Simulation summary

We ran r²SCAN+rVV10 on rescaled r²SCAN geometries on an interstitial sulfur atom in titanium nitride (Fm-3m, no. 225) (host N forced off its site and replaced there by S, exposed to 1 bar H2S + 1 bar H2, compound formation suppressed) (remark: not checked against measurements; the small cell strains the interstitial, raising its energy) and found that its log₁₀ c_eq (dissolved S atoms per host atom, T = 100 °C) is -103.0, its log₁₀ c_eq (dissolved S atoms per host atom, T = 400 °C) is -58.1 and its log₁₀ c_eq (dissolved S atoms per host atom, T = 800 °C) is -37.1.
When the first transition state for Si-N bond cleavage in the silicon nitride cluster model Si(NH2)2(OH)-NH2 by HF in water (3 further explicit waters, etchant at 1 mol/L, associative path; at this point: Si-F forms) is calculated with B3LYP-D4/C-PCM, the d(Si–N) for the bond to the leaving group is 1.707 Å, the unsigned wavenumber of the imaginary mode is 87 cm^-1, the silicon–fluorine separation along the forming bond is 2.591 Å and the attack angle relative to the bond to the leaving group is 77 degrees.
We ran transition-state theory on optB88-vdW//r²SCAN+rVV10 (no better than guessing on published processes) on the initial uptake of bis(ethylbenzene)molybdenum after the inhibitor (dimethylamino)trimethylsilane (100 Pa; a layer with a one-molecule gap in each cell wherever it stays) on bare TiN(100) against amorphous SiO2 terminated by 4.1 OH per nm² (partial pressure of the precursor: 10 Pa) (remark: r2SCAN+rVV10 missed its lab check on sticking probabilities; first steps on ideal surfaces, not a film's selectivity; one patch of a glass that a learned potential made; the limits are for a further step that takes 1 s or no time; the slab has a lower form; this approach missed its lab check on selectivity; uptake on SiO2 is rough; uptake on TiN(100) may be too high) and found that its lower bound on log₁₀(r_TiN(100)/r_SiO2) at 150 °C is 18.6 and its upper limit of the base-10 logarithm of the uptake rate on TiN(100) relative to SiO2 at 150 °C is 22.2.
When an interstitial oxygen atom in zinc-blende aluminum arsenide (defect charge of -2) is calculated with PBEsol, the oxygen–aluminum distance for the 4 closest aluminum neighbors is 1.98 Å, the longitudinal force constant Φ_L(O–Al) for the 4 Al atoms nearest to O is 1.7 eV/Å², the oxygen–arsenic distance for the 6 closest arsenic neighbors is 2.99 Å and the longitudinal force constant Φ_L(O–As) for the 6 As atoms nearest to O is 2.3 eV/Å².
We ran r²SCAN molecular dynamics on a primary Si recoil in silicon (Fd-3m, no. 227) (T = 0 K, 144 atoms, CN = 4 (Si), initial velocity along [0.84 -0.49 -1], 15° off the PKA→bonded neighbor vector, impact parameter b = 0.6 Å to Si 2.3 Å ahead) and found that its maximum displacement of the primary knock-on atom after a recoil of 6.91 eV is 0.81 Å, its maximum displacement of the primary knock-on atom after a recoil of 8.29 eV is 0.88 Å, its maximum displacement of the primary knock-on atom after a recoil of 9.95 eV is 0.97 Å, its maximum displacement of the primary knock-on atom after a recoil of 11.9 eV is 1.15 Å, its maximum displacement of the primary knock-on atom after a recoil of 13.1 eV is 1.32 Å and its maximum displacement of the primary knock-on atom after a recoil of 14.3 eV is 1.57 Å.
We ran LAK ΔSCF on r²SCAN geometries on a Ga atom (neighbours O at 1.89, 1.92, 2.01 and 2.07 Å; H at 1.57 Å; nearest metal Ga at 2.92 Å; 1.57 Å from the defect) at an O vacancy holding one H (charge -1; as H on metal; the missing O was bonded to 3 Ga; nearest metals Ga at 1.7 Å, Ga at 1.9 Å, Ga at 2.2 Å, Ga at 2.7 Å and Ga at 3.2 Å) in Ga2O3 in the amorphous phase (remark: not checked against measurements; a learned potential made the glass; metals trap two of the electrons, and in HSE06 such forms are almost never as stable as charge +1; without the cell's charged background, about 0.2 eV higher per unit of positive charge) and found that its gallium 2p core-level binding energy minus its mean value in the film without defects is -0.03 eV.
When Ti_5 on clean TiC(100) (lowest-energy flat-lying configuration) is calculated with r²SCAN+rVV10, the shortest Ti-Ti internuclear distance in the cluster is 2.59 Å, the d_min(C_surf) is 2.08 Å, the net Bader charge of the cluster is 3.63 e, the total Hirshfeld spin moment of the cluster is 2.2 μB and the cluster/support interaction energy with the isolated cluster kept at its adsorbed geometry (positive for attraction) is 13.63 eV.
When an In atom (neighbours O at 2.12, 2.16, 2.19 and 2.32 Å; H at 1.82 Å; nearest metal Zn at 3.06 Å; 1.82 Å from the defect) at an O vacancy holding one H (charge +1; as H on metal; the missing O was bonded to 3 In; nearest metals In at 2.1 Å, In at 2.2 Å, In at 2.9 Å, In at 3.5 Å and Zn at 3.6 Å) in amorphous In-Zn oxide (In:Zn = 1:5) is calculated with LAK ΔSCF on r²SCAN geometries (remark: not checked against measurements; a learned potential made the glass; without the cell's charged background, about 0.2 eV higher per unit of positive charge), the indium 3d core-level binding energy minus its mean value in the film without defects is 0.27 eV.
We ran ωB97M-V without VV10//ωB97X-D3(BJ) on gaseous Nb(OEt) (name: ethoxoniobium) and found that its magnitude of the dipole moment is 0.82 D.
We ran transition-state theory on r²SCAN+rVV10 on 1-hexene adsorbed on clean (110) surface of tungsten (cell footprint 1.13 nm², gas pressure set to 10 Pa) and found that its log10 of the equilibrium fractional coverage of the molecular (non-dissociated) precursor state at 250 °C, ignoring its reactions is 0.0.
We ran RPBE on an individual rhodium atom adsorbed on Mo(110) bearing a (2×1) adlayer of oxygen in threefold-coordinated hollows at half-monolayer coverage (remark: the same calculation in r2SCAN+rVV10 missed its lab check on barriers; the adatom is metastable, as it's lower once it enters or rearranges the surface) and found that its adatom migration barrier for hopping in the most favourable direction is 0.778 eV and its hopping barrier in the direction with the second-lowest diffusion barrier is 1.282 eV.
When CH2CH* → C2H2* + H* on the Si-terminated tetragonal MoSi2(112) surface is calculated with harmonic transition-state theory on rev-vdW-DF2 (remark: this method missed its lab check on barriers; the surface itself rearranges), the log₁₀ of the forward rate constant k_f (s⁻¹) at 200 °C is -1.7, the log₁₀ of the forward rate constant k_f (s⁻¹) at 300 °C is 0.6, the log₁₀ of the forward rate constant k_f (s⁻¹) at 400 °C is 2.3 and the log10 k_b (s⁻¹ per site, unit coverages) at 300 °C is 0.4.
We ran a collision-limit estimate on ωB97M(2)//PBE0-D3(BJ) on the gas-phase reaction Fe(triaz)3 → Fe(triaz)2 + triaz (triaz: 1,3-diisopropyltriazenido) (remark: not checked against measurements; the functionals disagree widely; far from the other functionals; a ground state's spin is unsure) and found that its common logarithm of an upper bound on the high-pressure-limit rate constant in s⁻¹ at 200 °C is -4.3, its common logarithm of an upper bound on the high-pressure-limit rate constant in s⁻¹ at 300 °C is 0.8 and its common logarithm of an upper bound on the high-pressure-limit rate constant in s⁻¹ at 400 °C is 4.4.
When a Ga atom (bonded to 5 O; to 4 O without the defect; 3.81 Å from the defect) at an O vacancy holding two H (charge 0; as two H on metals; the missing O was bonded to 2 In and 1 Ga; nearest metals Ga at 1.8 Å, In at 2.1 Å, Zn at 3.0 Å, In at 3.2 Å and Zn at 3.4 Å) in amorphous In-Ga-Zn oxide (In:Ga:Zn = 5:1:6) is calculated with HSE06 on r²SCAN geometries (remark: such values missed their lab check; a learned potential made the glass; includes a lasting rearrangement of the glass; the sign means little, as η is near 1), the quadrupole interaction constant C_Q of the ⁷¹Ga nucleus is -7.1 MHz.
When bis(ethylbenzene)molybdenum adsorbed on a full inhibitor layer of bis(dimethylamino)dimethylsilane (bound by SiMe2(NMe2)2 + H* → SiC4H12N* + C2H7N; 1.8 per nm²), less one molecule per cell, on OH-terminated amorphous Al2O3 (7.2 OH nm⁻²) (simulation cell cross-section 1.11 nm²) is calculated with transition-state theory on rev-vdW-DF2//r²SCAN+rVV10 (remark: not checked against measurements; crowded by its periodic images; one patch of a glass that a learned potential made; the slab has a lower form; with estimated vibrations), the Arrhenius E_a for molecular desorption at 250 °C is 1.04 eV, the log10 k_des (k_des in s⁻¹) for desorption of the intact molecule at 150 °C is 6.0, the log10 k_des (k_des in s⁻¹) for desorption of the intact molecule at 250 °C is 8.4 and the log10 k_des (k_des in s⁻¹) for desorption of the intact molecule at 350 °C is 10.0.
When t-Hf0.5Zr0.5O2 (space group P42/nmc) with 12.5% Nb on the cation sublattice and 3.12% compensating cation vacancies per cation site (σ = 0, single SQS configuration, Zr14Hf13Nb4O64) is calculated with r2SCAN (remark: the same calculation in r2SCAN+rVV10 missed its lab check; the tetragonal cell is distorted, and is tetragonal only on average), the energy difference from the polar Pca2_1 phase, E − E(Pca2_1) is 32.0 meV per formula unit.
We ran r²SCAN on a learned potential's geometries on an added oxygen atom in amorphous TiSi (mean across supercells) (remark: a learned potential made the glass; too high, as those sites weren't relaxed in DFT) and found that its median energy of its other sites above the most stable is 1.64 eV.
When the gas-phase reaction Sr(OiPr)2 → SrH(OiPr) + Me2CO is calculated with CCSD(T)//PBE0-D3(BJ) (remark: not checked against measurements), the enthalpy of reaction at 298 K is 216.9 kJ mol⁻¹.
We ran HSE06 (partly with r²SCAN force constants) + T-matrix and Boltzmann transport on tungsten replacing gallium in cubic gallium phosphide (charge state +1, 2 unpaired electrons, free-carrier scattering neglected, defect concentration 1 × 10²⁰ cm⁻³) (remark: the same calculation in r2SCAN missed its lab check on dopants that give free carriers; leaves out scattering by the defect's spin or reorientation; from a small supercell, whose images affect the defect strongly) and found that its average mass-only phonon-defect scattering rate at 0.5 THz is 0.025 ns⁻¹, its average mass-only phonon-defect scattering rate at 1 THz is 0.57 ns⁻¹, its average mass-only phonon-defect scattering rate at 1.5 THz is 6.1 ns⁻¹, its average mass-only phonon-defect scattering rate at 2 THz is 87 ns⁻¹ and its average mass-only phonon-defect scattering rate at 3 THz is 42 ns⁻¹.
When the gas-phase reaction SiCl2(NH3) → SiCl2 + NH3 is calculated with a collision-limit estimate on CCSD(T)//PBE0-D3(BJ) (remark: not checked against measurements), the common logarithm of an upper bound on the high-pressure-limit rate constant in s⁻¹ at 200 °C is 8.1, the common logarithm of an upper bound on the high-pressure-limit rate constant in s⁻¹ at 300 °C is 9.6 and the common logarithm of an upper bound on the high-pressure-limit rate constant in s⁻¹ at 400 °C is 10.7.
When the gas-phase reaction Hf(OMe)3(SH) → Hf(OMe)3 + SH is calculated with a collision-limit estimate on r²SCAN-D4//PBE0-D3(BJ) (remark: not checked against measurements), the common logarithm of an upper bound on the high-pressure-limit rate constant in s⁻¹ at 200 °C is -23.8, the common logarithm of an upper bound on the high-pressure-limit rate constant in s⁻¹ at 300 °C is -16.3 and the common logarithm of an upper bound on the high-pressure-limit rate constant in s⁻¹ at 400 °C is -11.0.
When gaseous SiCl2(NH2) (name: amidodichlorosilicon) is calculated with binary-encounter-Bethe (BEB) theory on Hartree-Fock orbitals with an ωB97M-V threshold (remark: not checked against measurements), the total electron-impact ionization cross section at 10 eV is 0.242 Å², the total electron-impact ionization cross section at 12 eV is 0.495 Å², the total electron-impact ionization cross section at 15 eV is 1.63 Å², the total electron-impact ionization cross section at 20 eV is 4.29 Å², the total electron-impact ionization cross section at 30 eV is 7.98 Å² and the total electron-impact ionization cross section at 50 eV is 10.9 Å².
When Hf on Ru's site at the intrinsic stacking fault on (111) in Ru (Fm-3m) is calculated with r²SCAN (VASP) (remark: this method missed its lab check), the change in fault energy per 1% of sites, estimated for a dilute random solid solution is 11.6 mJ/m².
We ran PBEsol on the Σ7 (41-50) twin boundary in WC-type MoP (remark: not checked against measurements) and found that its interfacial work of separation is 4.25 J/m².
When aqueous Sn-O scission with the HF/H3O⁺ pair as the etchant (Sn(OH)3-OSn(OH)3 cluster for SnO2) (microsolvated by 3 additional H2O, c(preassociated etchant) = 1 mol/L, entering ligand first adds to the metal center) is calculated with r²SCAN-D4/SMD//B3LYP-D4 (remark: this method missed its lab check; the metal has fewer neighbors than in many solids, so may react far more easily than its film; the metal may hold too few waters; ωB97M-V's barriers on metals are below measured ones; forms with a further bridge, which can be much lower, were left out), the Δ‡G at 25 °C (greatest increase from the reactants or any preceding local minimum) is 44.6 kJ mol⁻¹ and the log10 of the pseudo-first-order Eyring rate constant per bond in s⁻¹ at 25 °C and 1 mol/L preassociated etchant is 5.0.
When a surface Ru atom (bonded to H, 6 Al and 4 Ru; level with the adsorbate-free surface's top heavy atom; one of 2 alike) beside reacted SiH3Cl (split into SiH (on Ru), 2 × H (on Ru) and Cl (on Al and Ru)) on bare (110) face of RuAl (1.00 nm⁻² coverage) is calculated with r²SCAN ΔSCF on r²SCAN+rVV10 geometries (remark: its lab check passed, but had no case like this; its calibration, in a metal, may not carry over; other products may be lower), the Fermi-referenced Ru 3d5/2 XPS binding energy calibrated to a single measured peak is 278.61 eV.
When the vapor-phase elimination of atomic O from AsOBr3 to give AsBr3 is calculated with ωB97M-V//ωB97X-D3(BJ) (remark: not checked against measurements), the 0 K bond dissociation energy is 2.91 eV.
We ran r²SCAN+rVV10 on the reaction Si-O + H2S → Si-SH + H-O of one molecule with one Si-O bond in SiO2 glass (local geometry of one site selected for a low transition state: Si–O 1.64 Å, Si–O–Si 128°, 4 O nearest neighbours at the attacked Si, 2 Si at the leaving O) (remark: this method missed its lab check on reaction energies; a learned potential made the glass) and found that its reaction energy relative to the gas-phase molecule and the pristine glass (negative = exothermic) is 0.21 eV.
When the reaction Si-Si + NH3 → Si-NH2 + H-Si of one molecule with one Si-Si bond in SiOₓ glass (x = 1.5, simulated as Si44O66) (local geometry of one site picked for a low-lying saddle point: 2.42 Å bond from the attacked Si (bound to 2 O, 2 Si) to the leaving Si (bound to 2 O, 2 Si, angles to the bond 101°, 105° and 125°)) is calculated with r²SCAN+rVV10 (remark: barely checked against measurements; the glass is a bond-switching model; other bonds change too; probably about 0.2 eV too low, to judge by coupled cluster on molecules; includes the molecule's move from another atom, where it may react more easily; the search may have missed a lower form), the barrier height from the molecule's lowest-energy configuration adjacent to the bond is 2.05 eV.
When a complex of oxygen replacing nitrogen and carbon replacing silicon in β-silicon nitride (charge +1, Cs symmetry, atom: the defect's O, with 2 Si as neighbours) is calculated with r2SCAN, the Si-O-Si angle is 131 degrees.
We ran r²SCAN+rVV10 on a surface Hf atom (bonded to 7 O; 1.6 Å below the adsorbate-free surface's top heavy atom) beside reacted SiMe3Cl (split into C3H9Si (on O) and Cl (on Hf)) on (-111)-oriented monoclinic HfO2 after surface hydroxylation (2.3 × 10¹⁴ terminal and 2.3 × 10¹⁴ bridging OH groups/cm²) (0.76 nm⁻² coverage) (remark: other products may be lower) and found that its Hf-O bond length (min) is 2.05 Å and its longest Hf–O bond length is 2.27 Å.
When a free-standing (110) nanofilm (thickness 0.68 nm) of iridium (Fm-3m, no. 225) (slab of 5 atomic layers, ordered Cl adlayer (9.5 atoms/nm²) on the top surface, 300 K, transport along [1-10]) is calculated with r2SCAN (remark: not checked against measurements; magnetic here, unlike the bulk, perhaps spuriously; functionals differ widely on its moments; the adsorbed atoms are so close that they probably repel and overlap), the width-normalised Sharvin conductance G_Sh/W is 12.2 G₀/nm, the area-specific ballistic conductance G_bal/A is 1.39 ×10¹⁵ S/m², the (G_bal/A)/(G_bal/A)_bulk is 0.693, the conductivity normalised by its bulk value at the same constant τ is 0.497, the percentage of ballistic conductance carried by majority-spin electrons is 54 % and the ballistic conductance relative to the clean film along the same crystal direction is 0.948.